Computed values

| crystal | space group | functional | result |
|---|---|---|---|
| Co6RhPt | P-6m2 | r2SCAN | average volume per atom 11.8 A^3/atom |
| RhAg2Au8 | C2/m | r2SCAN | absorptive part of the interband relative permittivity at 3 eV 8.5; absorptive part of the interband relative permittivity at 5 eV 5.1 |
| CaMg2In8 | C2/m | r2SCAN | elastic tensor component C46 0.6 GPa |
| PuZrB4 | P6/mmm | r2SCAN | average volume per atom 11.1 A^3/atom |
| Ru2TaGe | I4/mmm | r2SCAN | orbital-resolved DOS at E_F for Ru 4d (eV⁻¹ per Ru atom) 0.43; orbital-resolved DOS at E_F for Ta 5d (eV⁻¹ per Ta atom) 0.48; orbital-resolved DOS at E_F for Ge 4s (eV⁻¹ per Ge atom) 0.037; orbital-resolved DOS at E_F for Ge 4p (eV⁻¹ per Ge atom) 0.20 |
| LaAg3Ga | Cm | r2SCAN | mean La Bader volume 23.0 Å^3; mean Ag Bader volume 21.9 Å^3; mean Ga Bader volume 19.1 Å^3 |
| SrRhPdBi2 | P21/m | r2SCAN+rVV10 | optical dielectric constant (real part, 633 nm) -4.1; imaginary part of the dielectric constant at a wavelength of 633 nm 11 |
| MgRhSi2 | Cmcm | r2SCAN | R(450 nm) 49 %; R(550 nm) 48 %; R(633 nm) 46 %; R(650 nm) 46 % |
| TlBeCrTe3 | P21/m | r2SCAN+rVV10 | T_MF 313 K; Weiss temperature 296 K; total magnon bandwidth W_mag 81 meV; fastest spin-wave speed 4.1 km/s |
| ZnIn2F4 | I4/mmm | r2SCAN | average volume per atom 16.8 A^3/atom |
| NbNi2Zn | Fm-3m | r2SCAN | first-neighbor distance r(Nb–Ni) 2.56 angstrom; first-neighbor distance r(Ni–Zn) 2.56 angstrom |
| Mg3BeAl8O16 | P63mc | r2SCAN | EFG tensor eigenvalue V_zz for Be -0.162 ×10²¹ V/m²; η of the EFG at Be 0.00; size of the Be NMR quadrupolar coupling C_Q 0.207 MHz; maximum beryllium nuclear quadrupole resonance (NQR) frequency 0.103 MHz |